zirconium disulfide (P2_1/c) (+2.4% biaxial (001) strain at constant perpendicular cell length) was studied in GFN1-xTB (tight binding), where its harmonic average of the effective mass of holes over crystal directions equals 0.858 m₀, its strain energy per atom equals 12.82 meV per atom and its mean in-plane stress (negative in compression) equals 3.874 GPa.